First-principles data

A C atom (in C13H17HfO; bonded to 3 C and Hf; one of 2 alike) of the adsorbed product of the step O-H* + Hf(MeCp)2Me(OMe) → O-Hf(MeCp)2(OMe)* + CH4 on silanol-terminated SiO2 (α-cristobalite, (101) face) with 4.9 single ≡Si–OH sites per nm² (areal coverage of 0.61 per square nanometer) was studied in r2SCAN+rVV10 (remark: the product may have lower forms), where its shortest C–C bond length equals 1.41 angstrom, its C-C bond length (max) equals 1.49 angstrom, its C-Hf bond distance equals 2.55 angstrom and its height relative to the topmost heavy atom of the surface before adsorption equals 2.6 angstrom.